A15 V₃Au, +0.8% biaxial strain in the (110) plane | r2SCAN meta-GGA | density of states within about 0.2 eV of the Fermi level: 1.629 states/eV per atom | energy relative to the unstrained cell: 1.680 meV/atom | mean in-plane stress, positive in tension: 2.389 GPa
CuAu-ordered In₀.₅Ga₀.₅P | DFT (PBEsol) | highest zone-centre vibration of the computed cell: 340.8 cm⁻¹ | energy of mixing from InP and GaP in the F-43m structure: 24.14 meV/atom
tetragonal AgAu₅Cd₂ [I4/mmm] | HSE06 hybrid DFT | calculated band gap: 0.0 eV
trigonal ordered Mg₀.₅Zn₀.₅Se [P3m1], at 4.5 GPa | DFT (PBEsol) | volume: 23 Å³ per atom